[DFT-r2SCAN] tetragonal Al5PtPd2 (space group I4/mmm), with the lattice vectors of Al5PtNi2: second-order elastic constant C33 = 292.5 GPa, second-order elastic constant C44 = 113.9 GPa, Poisson's ratio (Hill) = 0.323, polycrystalline P-wave velocity = 6.502 km/s, shear sound speed (polycrystalline) = 3.322 km/s, Debye characteristic temperature from elastic data = 468.2 K
[DFT-PBEsol] trigonal VWMn4 (space group P-3m1): second-order elastic constant C33 = 470.2 GPa, second-order elastic constant C44 = 93.89 GPa, Poisson's ratio (Hill) = 0.342, polycrystalline P-wave velocity = 6.396 km/s, shear sound speed (polycrystalline) = 3.135 km/s, Debye characteristic temperature from elastic data = 461.7 K
[DFT-r2SCAN] hexagonal Ta6FeP2 (space group P-62m): second-order elastic constant C33 = 342.4 GPa, second-order elastic constant C44 = 105.8 GPa, Poisson's ratio (Hill) = 0.307, polycrystalline P-wave velocity = 5.113 km/s, shear sound speed (polycrystalline) = 2.696 km/s, Debye characteristic temperature from elastic data = 359.2 K
[DFT-PBEsol] rhombohedral HgInPTe (space group R3m): second-order elastic constant C33 = 98.96 GPa, second-order elastic constant C44 = 16.08 GPa, Poisson's ratio (Hill) = 0.331, polycrystalline P-wave velocity = 3.432 km/s, shear sound speed (polycrystalline) = 1.724 km/s, Debye characteristic temperature from elastic data = 186.2 K
[DFT-PBEsol] tetragonal Hf3GeO8 (space group I-42m): second-order elastic constant C33 = 352.5 GPa, second-order elastic constant C44 = 21.28 GPa, Poisson's ratio (Hill) = 0.382
[DFT (LDA)] trigonal HfRuI6 (space group P-31m): second-order elastic constant C33 = 54.07 GPa, second-order elastic constant C44 = 11.49 GPa, Poisson's ratio (Hill) = 0.241
[DFT-r2SCAN] trigonal Ru2IrO6 (space group P-3m1): second-order elastic constant C33 = 469.0 GPa, second-order elastic constant C44 = 152.6 GPa, Poisson's ratio (Hill) = 0.381, polycrystalline P-wave velocity = 6.646 km/s, shear sound speed (polycrystalline) = 2.910 km/s, Debye characteristic temperature from elastic data = 462.9 K
[DFT-PBEsol] hexagonal Ti4GaC2Se (space group P-6m2): second-order elastic constant C33 = 297.4 GPa, second-order elastic constant C44 = 128.8 GPa, Poisson's ratio (Hill) = 0.190, polycrystalline P-wave velocity = 7.537 km/s, shear sound speed (polycrystalline) = 4.662 km/s, Debye characteristic temperature from elastic data = 647.4 K
[DFT-PBEsol] hexagonal RhAl3 (space group P63/mmc): second-order elastic constant C33 = 313.4 GPa, second-order elastic constant C44 = 52.95 GPa, Poisson's ratio (Hill) = 0.327, polycrystalline P-wave velocity = 6.603 km/s, shear sound speed (polycrystalline) = 3.347 km/s, Debye characteristic temperature from elastic data = 451.7 K
[DFT-PBEsol] tetragonal K2SrCdSb2 (space group P-4m2): second-order elastic constant C33 = 34.59 GPa, second-order elastic constant C44 = 8.01 GPa, Poisson's ratio (Hill) = 0.275, polycrystalline P-wave velocity = 2.993 km/s, shear sound speed (polycrystalline) = 1.667 km/s, Debye characteristic temperature from elastic data = 167.9 K
[DFT-PBEsol] rhombohedral Ta6Pt7 (space group R-3m): second-order elastic constant C33 = 478.2 GPa, second-order elastic constant C44 = 35.28 GPa, Poisson's ratio (Hill) = 0.357
[DFT-r2SCAN] Ti6N6TeS2 (space group P-31m): second-order elastic constant C33 = 252.6 GPa, second-order elastic constant C44 = 79.13 GPa, Poisson's ratio (Hill) = 0.309, polycrystalline P-wave velocity = 7.295 km/s, shear sound speed (polycrystalline) = 3.838 km/s, Debye characteristic temperature from elastic data = 545.4 K